Simulation summary

Crystal, Case, Functional, Remark, ⁷⁵As A-tensor principal value closest to zero [MHz], ⁷⁵As principal hyperfine coupling constant of intermediate magnitude [MHz], ⁷⁵As A-tensor principal value A3 (ordered by increasing magnitude) [MHz]
gallium monoarsenide, "Sn_Ga-V_Ga associate, charge -1, spin 1/2, about C1 symmetry, nucleus: As with 3 Ga at 2.42 to 2.45 Å, 3.66 Å from the atom with the most spin", HSE06 hybrid DFT, probably depends on the cell's size; sensitive to the k-mesh; the isotropic part lacks core polarization; in a test radical the isotropic part was over 25% off the all-electron value, 69.7, 71.1, 113